Calculated properties

GeSi5C2 (P3m1), S substituting for C (next to 4 Si), 1 in 8
functional: LDA
remark: doubtful: the cell, or its vacuum, may be too small for this result
electronic density of states near the Fermi level (within about 0.4 eV): 0.152 states/eV per atom

Nb2CN (Cmc21), neutral C-on-N antisite, 32-atom cell, from the pure elements
functional: HSE
remark: doubtful: it includes the strain energy of another functional's geometry
E_f: 2.20 eV